Simulation summary

With r²SCAN+rVV10, we obtain for La3Cu3Bi4 in I-43d a formation enthalpy of -0.8 eV atom⁻¹. Calculations on Ge3Pd2Y3 in Cmcm with r2SCAN yield a formation enthalpy of -1.0 eV atom⁻¹. Calculations on Cu3Sc2 in Cmcm with r2SCAN yield a formation enthalpy of -0.2 eV atom⁻¹. With r2SCAN, we obtain for GdMg in P4/mmm a formation enthalpy of -0.1 eV atom⁻¹. With r²SCAN+U, we obtain for Mg2Mn3O8 in P63mc a formation enthalpy of -2.2 eV atom⁻¹. With r2SCAN, we obtain for InAsTe3 in R3m a formation enthalpy of -0.2 eV atom⁻¹. With r2SCAN, we obtain for CaCd4Ho in P6/mmm a formation enthalpy of -0.4 eV atom⁻¹. Calculations on AlCa7Mo8O32 in P1 with r²SCANh yield a formation enthalpy of -2.7 eV atom⁻¹. Calculations on SmBi3O6 in R3 with r2SCAN yield a formation enthalpy of -1.8 eV atom⁻¹. Calculations on CdZnS2 in P-4m2 with r²SCAN+rVV10 yield a formation enthalpy of -0.9 eV atom⁻¹. Calculations on La2Ni4Si3Zn in P4mm with r2SCAN yield a formation enthalpy of -0.6 eV atom⁻¹. Calculations on AgBiO8W2 in C2/m with r²SCAN+rVV10 yield a formation enthalpy of -1.9 eV atom⁻¹. Calculations on SbSe2 in C2/m with r²SCAN+D4 yield a formation enthalpy of -0.2 eV atom⁻¹. Calculations on B2CrNb2 in P4/mbm with r2SCAN yield a formation enthalpy of -0.7 eV atom⁻¹. With r²SCANh, we obtain for Y3IrO6 in R-3 a formation enthalpy of -3.1 eV atom⁻¹. With r²SCAN+rVV10, we obtain for Na2CdTe2 in Ibam a formation enthalpy of -0.9 eV atom⁻¹. Calculations on Ba3Cu4Sb4 in Immm with r2SCAN yield a formation enthalpy of -0.6 eV atom⁻¹. Calculations on S2Ta3 in Aem2 with r²SCAN-L yield a formation enthalpy of -0.8 eV atom⁻¹. With r²SCAN+rVV10, we obtain for scheelite-type ScVO4 in I41/a a formation enthalpy of -3.2 eV atom⁻¹. Calculations on Bi5Nb3O15 in Pnc2 with r²SCAN+rVV10 yield a formation enthalpy of -2.1 eV atom⁻¹. With r2SCAN, we obtain for Ge3Hf3Zr2 in Cmcm a formation enthalpy of -0.8 eV atom⁻¹. With r2SCAN, we obtain for Ga3N4Y in Cm a formation enthalpy of -0.8 eV atom⁻¹. With r2SCAN, we obtain for Be4MnTi in F-43m a formation enthalpy of -0.3 eV atom⁻¹. With r2SCAN, we obtain for MgZr2Ga2 in P4/mbm a formation enthalpy of -0.6 eV atom⁻¹. With r2SCAN, we obtain for Al2Cu3La in Cmmm a formation enthalpy of -0.4 eV atom⁻¹. With r2SCAN, we obtain for Cd2Ir2O7 in Fd-3m a formation enthalpy of -1.0 eV atom⁻¹. Calculations on Ni in Fm-3m with PBEsol yield a formation enthalpy of 0.0 eV atom⁻¹. With HSE06, we obtain for HfMoO5 in C2/c a formation enthalpy of -2.6 eV atom⁻¹. Calculations on ThCr2B6 in Immm with r2SCAN yield a formation enthalpy of -0.6 eV atom⁻¹. With r2SCAN, we obtain for α-P4S5 a formation enthalpy of -0.2 eV atom⁻¹. Measurements on it find a formation enthalpy of -72.8 kcal/mol (298 K). Calculations on LaSbTe in P4/nmm with r²SCAN+rVV10 yield a formation enthalpy of -1.5 eV atom⁻¹. With r²SCAN+rVV10, we obtain for SrCdBi2 in P4/nmm a formation enthalpy of -0.6 eV atom⁻¹.